Simulation summary

ruthenium aluminide (Pm-3m), B trapped at a vacancy of Al, B next to 8 Ru and 6 Al, including the vacancy's formation, B taken from B2H6 with release of H2, removed Al referred to the pure element
functional: PBEsol on rescaled r²SCAN geometries
remark: not checked against measurements
energy of solution ΔE_sol (ZPE not included): 2.02 eV
energy of dissolution (r2SCAN ZPVE included): 1.63 eV

amorphous In-Zn-O with In:Zn = 5:1, In atom (bonded to 5 O at 1.99 to 2.23 Å), defect-free, quenched sample 2
functional: HSE06 on r²SCAN geometries
remark: such values missed their lab check, which had only other elements; a learned potential made the glass
¹¹⁵In NQCC (C_Q): -147 MHz

copper (Fm-3m), O trapped at a vacancy, O next to 4 Cu, including the vacancy's formation, O taken from H2O with release of H2
functional: r²SCAN
remark: not checked against measurements
energy of solution ΔE_sol (ZPE not included): 2.81 eV
ZPE-corrected solution energy: 2.56 eV

sigma-5 (210)[001] symmetric tilt grain boundary in fcc Rh with B impurity, one solute atom per 0.81 nm²
functional: PBEsol
remark: the same calculation in r2SCAN missed its lab check
E_seg at the most stable segregation site, relative to an interstitial site in bulk Rh (negative if bound): -1.27 eV